Task: estimate the Boltzmann equation in r2SCAN+rVV10, with Hg's mass set to 24.3 result for magnesium mercury tin phosphide (MgHgSn₂P₄) in I4̄, no. 82 (temperature: 300, mass of: Hg, mass: 24.3).
Answer: orientation-averaged phonon thermal conductivity at 300 K from the Boltzmann transport equation using r²SCAN and a modified mass for one element 11.17 W/m·K, lattice thermal conductivity along the most conductive direction at 300 K (BTE, r2SCAN, atomic mass of one element changed) 11.33 W/m·K, κ_lat along the lowest-conductivity axis (T = 300 K, BTE, r²SCAN, mass of one atomic species changed) 11.10 W/m·K, r2SCAN-BTE phonon thermal conductivity anisotropy factor (highest/lowest direction) at 300 K after changing the atomic mass of one element 1.02, mean phonon thermal conductivity of the isotopically pure crystal at 300 K from the Boltzmann transport equation in r2SCAN, with the mass of one element altered 11.55 W/m·K and r²SCAN BTE mode-averaged phonon linewidth normalized by frequency at 300 K with mass substitution on one element 1.51 %